Simulation summary

With rev-vdW-DF2, we obtain for O3 adsorbed on Rh(211) precovered with 2.8 CH2CHCH2 per nm² (1.07 nm² cell) (remark: an adsorbed state may be short-lived; it may split as it lands) a shortest bond from adsorbate O to surface Rh of 1.99 Å and a longest O-O bond length within the adsorbate of 1.43 Å.